{"compound": "interstitial H near the interface of SiO2 on the polar faces of 4H-SiC (model 3)", "system": "1.7 Å into the 4H-SiC from interface 1, the Si face, (0001), of 4H-SiC against SiO2, bonded to 1 C at charge +1, bonded to 3 Si at charge -1", "method": "HISS", "remark": "one site in one model; a metastable level in HSE06; the same calculation in HSE06 missed its lab check", "E(+1/0) − EV in terms of the 4H-SiC valence band edge [eV]": 2.84, "E(0/-1) − EV in terms of the 4H-SiC valence band edge [eV]": 1.82}